First-principles data

## N2PrZn2 in P-3m1
PBEsol results
formation enthalpy: -0.38 eV atom⁻¹

## L12 Fe3Ga
r²SCAN results
formation enthalpy: -0.13 eV atom⁻¹

## SrCa2PbSe3S in P4/mmm
r²SCAN results
formation enthalpy: -1.91 eV atom⁻¹

## Ag3Mg in Pmmn
r²SCAN results
formation enthalpy: -0.13 eV atom⁻¹

## BiF6NbO in Aem2
r2SCANh results
formation enthalpy: -2.93 eV atom⁻¹

## CaPr2YZn2 in P4/mmm
r²SCAN results
formation enthalpy: -0.22 eV atom⁻¹

## GdCoO3 in R-3c
r²SCAN results
formation enthalpy: -2.52 eV atom⁻¹

## BaThO3 in Pm-3m
r²SCAN results
formation enthalpy: -3.53 eV atom⁻¹

## PbCrO4 in I41/a
r²SCAN results
formation enthalpy: -1.76 eV atom⁻¹
experiment: PbCrO4 (P21/c): formation enthalpy -930.9 kJ/mol (298.15 K)

## BeSe4Zn3 in I-42m
r²SCAN results
formation enthalpy: -0.86 eV atom⁻¹

## PbBi2Te4 in R-3m
HSE06+D3 results
formation enthalpy: -0.29 eV atom⁻¹
experiment: formation enthalpy -168.5 kJ/mol (298 K)

## Mg3O6W in P2_1/c
r2SCAN+U results
formation enthalpy: -2.72 eV atom⁻¹

## AlBa3N3 in P2_1/c
r²SCAN results
formation enthalpy: -0.89 eV atom⁻¹

## Au2SbAsTe2 in Cc
r2SCAN+rVV10 results
formation enthalpy: -0.08 eV atom⁻¹

## B2Co2Sc in Fddd
r²SCAN results
formation enthalpy: -0.43 eV atom⁻¹

## Bi2CuNaTe4 in R3m
r2SCANh results
formation enthalpy: -0.40 eV atom⁻¹

## NaNi4O5 in R-3m
r²SCAN results
formation enthalpy: -1.23 eV atom⁻¹

## MgSn2S4 in Fd-3m
r2SCAN+rVV10 results
formation enthalpy: -0.70 eV atom⁻¹

## BaCdOS in P6_3mc
r²SCAN results
formation enthalpy: -1.90 eV atom⁻¹

## CrMnNbO6 in P312
r²SCAN results
formation enthalpy: -2.38 eV atom⁻¹

## BaSr2HgHf2Zr2O12 in C2
r²SCAN results
formation enthalpy: -3.29 eV atom⁻¹

## AgLiMg3Pd2Sn3 in P3m1
r2SCAN+rVV10 results
formation enthalpy: -0.46 eV atom⁻¹

## NdHf3S6 in Cmcm
r2SCAN+rVV10 results
formation enthalpy: -1.91 eV atom⁻¹

## ordered BeTe0.75Se0.25 in P-43m
r²SCAN results
formation enthalpy: -0.55 eV atom⁻¹